compound	case	theory	remark	result
reaction HF + GeCl3(OGeH3) → GeFCl3 + GeH3(OH) in aqueous solution	undissociated molecules at 1 mol/L in pure water, no explicit solvent	PBE0-D3(BJ)/SMD//B3LYP-D4	checked against only a few measurements; the continuum hydrates HF too weakly	reaction free energy at 25 °C 1.0 kJ mol⁻¹
the aqueous reaction CH3C(O)OOH + H14Si9 (SMILES [SiH2]1[SiH]2[SiH2][SiH]3[SiH2][SiH]1[SiH2][SiH]3[SiH2]2) → CH3COOH + H14OSi9 (SMILES O1[SiH2][SiH]2[SiH2][SiH]3[SiH2][SiH]1[SiH]([SiH2]2)[SiH2]3)	undissociated molecules at 1 mol/L in pure water, no explicit solvent	DLPNO-CCSD(T)/CBS//B3LYP-D4 plus ωB97M-V/SMD solvation	checked against only a few measurements	reaction free energy at 25 °C -477.5 kJ mol⁻¹
aqueous reaction H3PO4 + Ti(NH2)3(NHTi(NH2)3) → Ti(NH2)4 + Ti(NH2)3(OP(O)(OH)2)	undissociated molecules at 1 mol/L in pure water, no explicit solvent	PBE0-D3(BJ)/SMD//B3LYP-D4	checked against only a few measurements	reaction free energy at 25 °C -115.8 kJ mol⁻¹
aqueous reaction H2O2 + H16Si10 (SMILES [SiH2]1[SiH]2[SiH2][SiH]3[SiH2][SiH]1[SiH2][SiH]([SiH2]2)[SiH2]3) → H2O + H16OSi10 (SMILES O1[SiH2][SiH]2[SiH2][SiH]3[SiH2][SiH]1[SiH2][SiH]([SiH2]2)[SiH2]3)	undissociated molecules at 1 mol/L in pure water, no explicit solvent	ωB97M-V/SMD//B3LYP-D4	checked against only a few measurements	reaction free energy at 25 °C -463.4 kJ mol⁻¹; electronic energy change of the reaction -477.6 kJ mol⁻¹
reaction HCl + Si2H6 → SiH3Cl + SiH4 in aqueous solution	undissociated molecules at 1 mol/L in pure water, no explicit solvent	DLPNO-CCSD(T)/CBS//B3LYP-D4 plus ωB97M-V/SMD solvation	checked against only a few measurements	reaction free energy at 25 °C -85.0 kJ mol⁻¹
reaction HF + SiCl(SiH3)3 → HCl + SiF(SiH3)3 in aqueous solution	undissociated molecules at 1 mol/L in pure water, no explicit solvent	PBE0-D3(BJ)/SMD//B3LYP-D4	checked against only a few measurements; the continuum hydrates HF too weakly	reaction free energy at 25 °C -1.6 kJ mol⁻¹
solution-phase reaction H3PO4 + Ge(OH)3(OGe(OH)3) = P(O)(OH)2(OGe(OH)3) + Ge(OH)4 (forward direction, solvent: water)	undissociated molecules at 1 mol/L in pure water, no explicit solvent	r2SCAN-D4/SMD//B3LYP-D4	checked against only a few measurements	reaction free energy at 25 °C -0.5 kJ mol⁻¹
reaction in water with HF and Si(NH2)3(N(SiH3)2) as reactants and SiF(NH2)3 and SiH3(NHSiH3) as products	undissociated molecules at 1 mol/L in pure water, no explicit solvent	ωB97M-V/C-PCM//B3LYP-D4	checked against only a few measurements	reaction free energy at 25 °C -86.5 kJ mol⁻¹
the aqueous reaction H2O + Nb(O)(OH)2(NHNb(O)(OH)2) → Nb(O)(OH)2(NH2) + Nb(O)(OH)3	undissociated molecules at 1 mol/L in pure water, no explicit solvent	r2SCAN-D4/SMD//B3LYP-D4	checked against only a few measurements	reaction free energy at 25 °C -65.4 kJ mol⁻¹
aqueous-phase reaction between H2SO4 and Si(OH)4 giving Si(OH)3(OS(O)2(OH)) and H2O	undissociated molecules at 1 mol/L in pure water, no explicit solvent	LC-ωPBE-D3(BJ)/SMD//B3LYP-D4	checked against only a few measurements	reaction free energy at 25 °C 12.9 kJ mol⁻¹
reaction SiF3(OSiH3) + NH2OH → SiF3(ONH2) + SiH3(OH) in aqueous solution	undissociated molecules at 1 mol/L in pure water, no explicit solvent	r2SCAN-D4/SMD//B3LYP-D4	checked against only a few measurements	reaction free energy at 25 °C 17.4 kJ mol⁻¹
reaction HF + SiH(OH)(GeH3)2 → SiHF(OH)(GeH3) + GeH4 in aqueous solution	undissociated molecules at 1 mol/L in pure water, no explicit solvent	ωB97M-V/SMD//B3LYP-D4	checked against only a few measurements; the continuum hydrates HF too weakly	reaction free energy at 25 °C -129.8 kJ mol⁻¹; electronic energy change of the reaction -122.3 kJ mol⁻¹